1. rhombohedral Ta5W2 (space group No. 166): r2SCAN net magnetization 0.00 μB/atom